Calculated properties

| formula | space group | system | method | remark | result |
|---|---|---|---|---|---|
| hydroxylated α-Al2O3(0001) surface with 15.3 bridging OH groups per nm² | - | band of the antisymmetric Si-C stretch of CH3 bonded to Si (mixed with the rock of CH3 bonded to Si; 2 modes per cell) at the reacting site after the step O-H* + SiMe3(NMe2) → O-SiMe3* + HNMe2, 1.4 nm² per periodic cell | PBEsol | the product may have lower forms | mean length of the stretching bonds 1.882 Å |
| zinc-blende GaP | #216 | Sn_P defect, net charge -1 per defect, number density 1 x 10^20/cm^3, scattering by free charge carriers excluded | r²SCAN + T-matrix and Boltzmann transport | this method missed its lab check on dopants that give free carriers; the defect's scattering is probably a little low | mean phonon-defect scattering rate from the force-constant change alone (0.5 THz) 0.0035 ns⁻¹; mean phonon-defect scattering rate from the force-constant change alone (1 THz) 0.064 ns⁻¹; mean phonon-defect scattering rate from the force-constant change alone (1.5 THz) 0.45 ns⁻¹; mean phonon-defect scattering rate from the force-constant change alone (2 THz) 2.7 ns⁻¹; mean phonon-defect scattering rate from the force-constant change alone (3 THz) 59 ns⁻¹ |
| complex of one oxygen vacancy and 2 fluorine atoms near the a-HfO2/a-In2O3 interface | - | a-HfO2 side of interface 1, d = 2.0 Å | HISS | one site in one model; the same calculation in HSE06 missed its lab check | transition level above valence band of amorphous In2O3 (+1/0) 1.25 eV |
| ZrCl4 adsorbed on bare Ge(100), with buckled dimers (p(2×2)) | - | coverage 0.78 per nm², intact | r²SCAN+rVV10 | this method missed its lab check | adsorption energy (negative if bound) -1.25 eV |
| orthorhombic Al3Ni5 | #65 | with b the longer of the a and b axes | r2SCAN | not checked against measurements | ballistic conductance per area (across the (001) plane) 0.654 ×10¹⁵ S/m²; ballistic conductance per area (across the (100) plane) 0.663 ×10¹⁵ S/m²; ballistic conductance per area (across the (010) plane) 0.450 ×10¹⁵ S/m²; ballistic conductance per area (across the (110) plane) 0.580 ×10¹⁵ S/m²; ballistic conductance per area (across the (101) plane) 0.643 ×10¹⁵ S/m²; ballistic conductance per area (across the (011) plane) 0.624 ×10¹⁵ S/m² |
| elementary step CH4* → CH3* + H* at the Co/Si-terminated (100) surface of CoSi | - | - | harmonic transition-state theory on RPBE//rev-vdW-DF2 | - | log10 of the backward rate constant in s⁻¹ (300 °C, per site at unit coverages) 9.3; log10 of the reaction probability per collision from the gas (300 °C) -9.9 |
| P21/c-phase HfO2 with 6.25% of cation sites Al, 3.12% of cation sites Ce and 1.56% of O sites vacant to compensate charge | - | unstressed, disorder represented by a single Hf29Al2CeO63 quasirandom cell | r²SCAN+rVV10 | - | effective coordination number of O 3.3; mean bond length of O 2.111 Å |
| β-Ga2O3 | #12 | C_O defect, O site in a shell of 3 Ga, mean radius 1.91 Å, charge states +3 and +2 with net moments of 1 μB and 0 μB respectively, the +3 state being metastable | HSE06 | it has rearranged away from the named sites; one charge is never the lowest (negative U) | mass-weighted displacement ΔQ between the charge states (+3/+2) 2.93 amu^½ Å; largest displacement of an atom between the charge states (+3/+2) 0.18 Å |
| O2 adsorbed on the clean m-ZrO2(-111) surface | - | molecular adsorption, coverage 0.75 nm⁻² | r²SCAN+rVV10 | - | shortest bond from adsorbate O to surface Zr 2.63 Å; largest change in O-O bond length on adsorption 0.001 Å |
| Ru(cyclo[CCHCHCHCH])(C2H5)(CO)2 adsorbed on Ru(0001) | - | - | r²SCAN+rVV10//rev-vdW-DF2 | the same calculation in rev-vdW-DF2 missed its lab check; a ligand is bound by another atom than usual | formation energy (against Ru(s), CH4(g), H2O(g) and H2(g)) 8.20 eV |
| Ga-Zn-O in the amorphous phase (Ga:Zn at. ratio 1:1) | - | O atom (bonded to 1 Ga and 2 Zn; 3.28 Å from the defect) at an O vacancy (charge +2; the missing O was bonded to 1 Ga and 3 Zn; nearest metals Ga at 2.5 Å, Zn at 2.6 Å, Zn at 2.7 Å, Zn at 2.8 Å and Ga at 3.6 Å) | LAK on r²SCAN geometries | such values missed their lab check; a learned potential made the glass; includes a lasting rearrangement of the glass | quadrupole coupling C_Q of ¹⁷O 5.10 MHz |
| bare (100) face of TiN | - | reaction SiMe2(tBu)(NMe2) → C8H20NSi* + H* (by C-H scission, with the H going to the surface's N; SiMe2(tBu)(NMe2) = (tert-butyl)(dimethylamino)dimethylsilane), in-plane cell area 1.16 nm² | r²SCAN+rVV10 | - | length of the new H-N bond in the product 1.03 Å |